First-principles data

## Mg cluster with 6 atoms on Al(111), lowest-energy flat-lying configuration
r2SCAN+rVV10 results
d_min(Mg-Mg) in the cluster: 3.04 Å
shortest distance to a surface Al atom: 2.79 Å
cluster net spin magnetic moment from Hirshfeld analysis: 0.0 Bohr magnetons
adhesion energy relative to the free cluster frozen in its supported geometry (positive = bound): 7.49 eV